We ran r2SCAN meta-GGA on Ag2OF2 (No. 119) and found that its net magnetization is 0.00 μ_B/atom. We ran r²SCAN+rVV10 on SiSO4 (C2) and found that its net magnetization is 0.00 μ_B/atom. When TiNb2O4 (No. 2) is calculated with r²SCAN+U, the density is 5.80 g/cm^3, the decomposition energy (negative if stable) is 76 meV/atom and the density of states at the Fermi energy is 0.16 per eV per atom. We ran r2SCAN meta-GGA on the (114) facet of niobium monoboride (NbB) (No. 141) and found that its surface formation energy is 3.23 J/m^2. We ran HSE06 hybrid DFT on strontium orthogermanate (Sr2GeO4) (No. 14) and found that its computed VBM–CBM gap is 5.52 eV. We ran r2SCAN meta-GGA on Ti2MoN4 (No. 194) and found that its net magnetization is 0.00 μ_B/atom. When Fe2Ge (Pbcm) is calculated with r2SCAN meta-GGA, the computed VBM–CBM gap is 0.00 eV. We ran r²SCAN+U on CuCoInO4 (Amm2) and found that its mean atomic volume is 11.5 A^3/atom. We ran r2SCAN meta-GGA on Heusler Ni2VGa(111) (no spin) and found that its surface formation energy is 2.10 J/m^2. We ran r2SCAN meta-GGA on CdZn4O5 (No. 82) and found that its enthalpy of formation is -1.53 eV atom⁻¹. When Mn3NiSi4 (No. 4) is calculated with r2SCAN meta-GGA, the largest local moment is 2.11 μB, the magnetisation μ0M is 0.00 T, the magnitude of the spin polarization at the Fermi level is 0.00 % and the magnetic energy difference ΔE = E_other − EFM (lowest-energy other order) is -10.8 meV per magnetic atom. When Rb4PtC2I2 (No. 12) (light: sun, lifetime: 1, gap: HSE06, bands: semilocal) is calculated with AMSET (on r²SCAN's bands), the electron mobility (μe) of the cell's absorber is 9.4 cm²/(V s) and the hole mobility μp in the solar cell is 6.7 cm²/(V s). When SrMo6Se5S (No. 6) is calculated with HSE06 hybrid DFT, the computed minimum direct band gap is 0.15 eV. When orthorhombic MnCoSi (Pnma) is calculated with r2SCAN meta-GGA, the density is 6.55 g/cm^3, the decomposition energy (negative if stable) is -11 meV/atom, the cohesive energy is 4.67 eV atom⁻¹ and the density of states at the Fermi energy is 0.21 per eV per atom. We ran r²SCAN, quasi-harmonic to first order on NaMgScWO6 (No. 4) and found that its r²SCAN orientation-averaged coefficient of linear thermal expansion at 300 K is 10.4 ppm/K, its r2SCAN average linear TEC in the range 300–1000 K is 12.0 ppm/K, its thermodynamic Gruneisen parameter γth at T = 300 K from the r2SCAN meta-GGA is 1.52, its r2SCAN thermal pressure coefficient at 300 K is 4.37 MPa/K, its linear thermal expansion coefficient along the a axis at 300 K (r2SCAN) is 10.9 ppm/K and its αb (300 K, r2SCAN) is 6.8 ppm/K. When Th3Ga2S2 (No. 166) is calculated with r2SCAN meta-GGA, the enthalpy of formation is -1.45 eV atom⁻¹. When ZrTiMn2NiBe (Cm) is calculated with a learned potential, on a structure that the potential relaxed and DFT didn't, the volume of the MLFF-optimized structure without DFT optimization is 13.33 A^3/atom, the energy of formation ΔEf from a machine-learned interatomic potential at the geometry optimized with that potential rather than DFT is -0.198 eV atom⁻¹ and the MLIP energy above competing phases (MLIP-relaxed structure, no DFT relaxation) is 94 meV/atom. We ran r2SCAN meta-GGA on CaFeN2 (No. 122) and found that its mean atomic volume is 12.4 A^3/atom. When MoAsO4 (No. 14) (gap: HSE06, wavelength: 490, thickness: 500) is calculated with r²SCAN+U with independent particles and HSE06's gap, at long wavelengths, the static refractive index in the independent-particle approximation is 2.21 and the long-wavelength birefringence in the independent-particle approximation is 0.121. When the (301) facet of strontium diiodide (SrI2) (No. 61) is calculated with r²SCAN+rVV10 (remark: perhaps lowered by a distortion), the surface formation energy is 0.32 J/m^2. When Gd3In5O12 (No. 230) is calculated with a test of r²SCAN's magnetic order (no splitting calculated) (remark: not an altermagnet, but too close in energy to one to be ranked), the average altermagnetic splitting ⟨ΔE⟩ from HSE06 is 0.000 eV. When Ag2Cu2SeO5 (No. 4) is calculated with r²SCAN+rVV10, the enthalpy of formation is -0.60 eV atom⁻¹. When TiNb3C4 (No. 65) is calculated with r2SCAN meta-GGA, the enthalpy of formation is -0.74 eV atom⁻¹. We ran r²SCAN+rVV10 on CsRbKAuPb3Sn(201) (No. 7) (remark: may be polar) and found that its surface formation energy is 0.35 J/m^2. We ran r2SCAN meta-GGA on AuAl (No. 63) and found that its mean atomic volume is 16.8 A^3/atom. When CoAlB (No. 38) is calculated with r2SCAN meta-GGA, the largest local moment is 0.79 μB, the magnetisation μ0M is 0.00 T, the magnitude of the spin polarization at the Fermi level is 0.00 % and the magnetic energy difference ΔE = E_other − EFM (lowest-energy other order) is -6 meV per magnetic atom. We ran r²SCAN+rVV10 on GeSe3S (Ama2) and found that its net magnetization is 0.00 μ_B/atom. We ran r²SCAN+rVV10 on Al2NbO5 (No. 2) and found that its enthalpy of formation is -3.12 eV atom⁻¹. We ran r²SCAN+rVV10 on ZrAsF (No. 7) and found that its density is 6.00 g/cm^3, its decomposition energy (negative if stable) is 66 meV/atom, its cohesive energy is 5.65 eV atom⁻¹ and its density of states at the Fermi energy is 0.17 per eV per atom. When BiTiO3 (No. 2) is calculated with r²SCAN+U+rVV10, the net magnetization is 0.00 μ_B/atom. We ran r2SCAN meta-GGA on AcCoNi4 (No. 65) and found that its density is 9.70 g/cm^3, its cohesive energy is 4.57 eV atom⁻¹ and its density of states at the Fermi energy is 0.767 per eV per atom. We ran PBEsol+DMFT at 600 K with a fixed double counting, paramagnetic on Zr2TiC3 (No. 164) and found that its DMFT gap in the paramagnetic phase is 0.0 eV, its mass renormalisation factor within DMFT is 1.02, its Sommerfeld coefficient γ per formula unit from DMFT is 2.2 mJ/(mol K²), its maximum root-mean-square z component of the instantaneous local moment in DMFT is 1.47 μB and its maximum single-axis long-lived local moment of the paramagnetic phase from DMFT is 0.03 μB.